B4AlSb5 (Imm2); PET-OMAD-S (machine-learned potential); E_form: 0.35 eV per atom